First-principles data

HCl on fluorinated cubic bixbyite In₂O₃(111) at 10.1 F nm⁻², coverage 0.56 per nm², reacted: split into Cl (on In) and H (on F), 1 Cl-H bond opened
functional: ωB97M-V//r2SCAN+rVV10
remark: not checked against measurements; one of several forms of this termination; other products may be lower
E_ads for reactive adsorption from the gas phase (negative if exothermic): -1.12 eV

TiCl₄ on fluorinated α-Al₂O₃(1-102) with 8.2 nm⁻² terminal F and 8.2 nm⁻² bridging F, coverage 0.82 per nm², reacted: split into TiCl3 (on F) and Cl (on Al), 1 Ti-Cl bond opened
functional: RPBE-D3//r2SCAN+rVV10
remark: not checked against measurements; the surface is metastable, as it has a lower form; other products may be lower
E_ads for reactive adsorption from the gas phase (negative if exothermic): -1.93 eV

AlMe2(OiPr) adsorbed on fluorinated β-Ga2O3(010), with 2.9 terminal F and 8.7 bridging F per nm², coverage 0.73 per nm², reacted: split into AlC4H10O (on F and Ga) and CH3 (on Ga), 1 Al-C bond opened
functional: r2SCAN+rVV10
remark: not checked against measurements; counts from the monomer, though the vapour can be largely dimers; the surface is metastable, as it has a lower form; other products may be lower
E_ads for reactive adsorption from the gas phase (negative if exothermic): -4.27 eV

trifluoroacetylacetone (enol) adsorbed on amorphous HfO2 with 6.7 OH per nm², coverage 0.84 per nm², reacted: split into C5H4O2F3 (on Hf) and H (on O), 1 O-H bond opened
functional: r2SCAN+rVV10
remark: not checked against measurements; one small patch, and a learned potential made the glass; other products may be lower
E_ads for reactive adsorption from the gas phase (negative if exothermic): -2.04 eV

MoO₂Cl₂ on a Si(100)-(2×1) slab whose dimer atoms each carry one H, coverage 0.85 per nm², reacted: split into MoOHCl2 (with H from the surface, on Si) and O (on Si), 1 Mo-O bond opened
functional: r2SCAN+rVV10
remark: not checked against measurements; other products may be lower
E_ads for reactive adsorption from the gas phase (negative if exothermic): -1.39 eV

SiH₄ adsorbed on a bare AlN(10-10) slab, coverage 1.08 per nm², reacted: split into SiH3 (on N) and H (on Al), 1 Si-H bond opened
functional: r2SCAN+rVV10
remark: not checked against measurements; other products may be lower
E_ads for reactive adsorption from the gas phase (negative if exothermic): -2.58 eV

OH adsorbed on the bare (0001) facet of Ti, coverage 0.84 per nm², reacted: split into O (on Ti) and H (on Ti), 1 O-H bond opened
functional: rev-vdW-DF2
remark: the same calculation in r2SCAN+rVV10 missed its lab check; the program warned about an electronic state; other products may be lower
E_ads for reactive adsorption from the gas phase (negative if exothermic): -7.31 eV

otherwise bare GaAs(110) slab with adsorbed GaMe3, coverage 0.74 per nm², reacted: split into GaC2H6 (on As) and CH3 (on Ga), 1 Ga-C bond opened
functional: r2SCAN+rVV10
remark: this method missed its lab check; other products may be lower
E_ads for reactive adsorption from the gas phase (negative if exothermic): -1.41 eV